* MFM capacitor at 0 V (ferroelectric: tetragonal P4mm BaTiO3 (001), both electrodes: Au (001)), 16 cation planes thick, ending in TiO2 below and BaO above, fcc Au strained to fit the film, abrupt single-domain model, polarized toward the top interface: LDA on r2SCAN+rVV10 geometries (remark: not checked against measurements; sensitive to the k-mesh; a band edge is near the Fermi level in r2SCAN+rVV10, so carriers may spill into the film) internal electric field along the film normal (positive along the polarization) 0.4 MV/cm
* Pca2₁ Hf0.5Zr0.5O2 with 6.25% Sc on cation sites, compensated by vacancies on 1.56% of O sites, (001) film at +1% biaxial strain, one quasi-random Hf15Zr15Sc2O63 cell, uniform polarization reversal through the tetragonal structure: HSE06 on r2SCAN+rVV10 geometries (remark: not checked against measurements) ferroelectric switching energy barrier 48.6 meV per formula unit